DFT results

| Compound | Space group | Theory | Remark | Result | measured |
|---|---|---|---|---|---|
| VSiB2O6 | #148 | r²SCAN+U | - | maximum local moment m_max 2.33 μ_B; μ0M 0.00 T; ferromagnetic stabilization energy relative to the lowest competing magnetic order -4 meV per magnetic atom | - |
| Mn5Ni5Ga2 | Amm2 | DFT (r2SCAN) | the magnetic order is undecided | maximum local moment m_max 4.02 μ_B; μ0M 0.32 T; absolute spin polarisation at the Fermi level 8 %; ferromagnetic stabilization energy relative to the lowest competing magnetic order -40 meV per magnetic atom | - |
| TcReLaKO6 | #12 | hybrid DFT (HSE06) | - | maximum local moment m_max 1.45 μ_B; μ0M 0.00 T; ferromagnetic stabilization energy relative to the lowest competing magnetic order -399 meV per magnetic atom | - |
| BaCo4N2 | I-4m2 | DFT (r2SCAN) | - | maximum local moment m_max 1.53 μ_B; μ0M 0.00 T; ferromagnetic stabilization energy relative to the lowest competing magnetic order -106 meV per magnetic atom | - |
| Li15Mn4O13P7 | #111 | hybrid DFT (HSE06) | - | maximum local moment m_max 4.18 μ_B; μ0M 0.00 T; ferromagnetic stabilization energy relative to the lowest competing magnetic order -369 meV per magnetic atom | - |
| Cr3S4 | #227 | DFT (r2SCAN) | - | maximum local moment m_max 3.24 μ_B; μ0M 0.91 T; absolute spin polarisation at the Fermi level 100 %; ferromagnetic stabilization energy relative to the lowest competing magnetic order 48 meV per magnetic atom | Cr3S4 (monoclinic, C2/m): ordered moment 2.3 μB (for Cr, neutron diffraction) |
| Co2Mn2VO10P | #5 | r²SCAN+U | - | maximum local moment m_max 3.38 μ_B; μ0M 0.00 T; ferromagnetic stabilization energy relative to the lowest competing magnetic order -3 meV per magnetic atom | - |
| Ti7K7SbTe13 | #1 | DFT (r2SCAN) | the magnetic order is undecided | maximum local moment m_max 0.95 μ_B; μ0M 0.08 T; ferromagnetic stabilization energy relative to the lowest competing magnetic order 0.0 meV per magnetic atom | - |
| V2ZnCuO6 | #2 | r²SCAN+U | the magnetic order is undecided | maximum local moment m_max 0.82 μ_B; μ0M 0.00 T; ferromagnetic stabilization energy relative to the lowest competing magnetic order -1 meV per magnetic atom | - |
| RuGa5O4 | #2 | DFT (r2SCAN) | - | maximum local moment m_max 0.25 μ_B; μ0M 0.00 T; absolute spin polarisation at the Fermi level 0.00 %; ferromagnetic stabilization energy relative to the lowest competing magnetic order -7 meV per magnetic atom | - |
| Ga4PdCr6 | #123 | DFT (PBEsol) | - | maximum local moment m_max 0.91 μ_B; μ0M 0.01 T; absolute spin polarisation at the Fermi level 5 % | - |
| PbMn4As2 | #166 | DFT (r2SCAN) | - | maximum local moment m_max 4.05 μ_B; μ0M 0.00 T; absolute spin polarisation at the Fermi level 0.00 %; ferromagnetic stabilization energy relative to the lowest competing magnetic order -202 meV per magnetic atom | - |